Task: estimate the r2SCAN+rVV10 result for the reaction N-H* + N-AlMe(OiPr)* → (N)2Al(OiPr)* + CH4 (later ligand exchange; following N-H* + AlMe2(OiPr) → N-AlMe(OiPr)* + CH4; the grafted Al is bonded to one N and two NH2 of the surface) on β-Si3N4(0001) slab with 6.0 NH2 and 6.0 NH surface sites per nm² (1.50 nm² cell) (remark: other bonds change too).
Answer: length of the new Al-N bond in the product 1.80 Å